{"formula": "V3Pt5", "sg": "Amm2", "xc": "HSE", "formation energy from the elements [eV atom⁻¹]": -0.55}
{"formula": "cubic AlCa3O", "sg": "#221", "xc": "r²SCAN", "formation energy from the elements [eV atom⁻¹]": -1.40}
{"formula": "orthorhombic ZnAuNi2", "sg": "#65", "xc": "HSE", "formation energy from the elements [eV atom⁻¹]": -0.03}
{"formula": "monoclinic Pb3Sn2S2Te3", "sg": "#8", "xc": "GGA-PBEsol", "formation energy from the elements [eV atom⁻¹]": -0.39}
{"formula": "Li2NiO2", "sg": "P-3m1", "xc": "RPA@r2SCAN", "formation energy from the elements [eV atom⁻¹]": -1.67}
{"formula": "rhombohedral Au2PdBa", "sg": "#166", "xc": "HSE", "formation energy from the elements [eV atom⁻¹]": -0.56}
{"formula": "rhombohedral Ga2In3P5", "sg": "#160", "xc": "r²SCAN", "formation energy from the elements [eV atom⁻¹]": -0.40}
{"formula": "rhombohedral Au3Na2KSbP", "sg": "#160", "xc": "MS2", "remark": "doubtful: it includes the strain energy of another functional's geometry", "formation energy from the elements [eV atom⁻¹]": -0.37}